Computed values

crystal; symmetry; method; result
cubic CuNi7Si16; Fm-3m; r²SCAN; theoretical band gap 0.00 eV
monoclinic Bi17GdSb6Se36; Pm; r2SCAN+rVV10; "shear modulus 11 GPa; Young's modulus 31 GPa"